At the r²SCAN level, B4FeMn3 (Pm, No. 6) shows a total magnetic moment per atom of 1.0 μB per atom.
According to PBEsol, Hf2TaW2N5 (P3m1) has a mean atomic volume of 11 Å^3/atom.
At the r²SCAN level, Mg3O8V2 (Cmce, No. 64) (+0.5% (001) biaxial strain) shows a theoretical band gap of 3.7 eV. In experiments on unstrained Mg3O8V2 (Cmce), the optical gap is 3.85 eV (fundamental absorption boundary, optical absorption).
At the N12 level, BiGaGe2 (I-42d, No. 122) shows a mean atomic volume of 28 Å^3/atom.
According to r²SCAN+D3(BJ)-ATM, WAl (Pm-3m) has a ΔH_f of 0.4 eV/atom.
At the r²SCAN level, Co2Pb3Sn (Fmm2, No. 42) shows a theoretical density of 11.87 g cm⁻³, an average distance from each atom to its closest neighbor of 2.786 Å, a cell parameter a of 5.616 Å, a unit-cell edge length b of 9.162 Å, a lattice constant c of 9.337 Å and an average distance between Sn and its 15 nearest neighbours of 3.247 Å.
At the LDA level, rock-salt MgO (-2% uniaxial deformation along [001]) shows a theoretical minimum direct band gap of 5.104 eV. In the lab, unstrained MgO (rock-salt, Fm-3m) shows a band gap of 7.8 eV (approximate).
According to HSE06, Co2MoTaTi2 (Fmm2, No. 42) has a mean atomic volume of 14 Å^3/atom.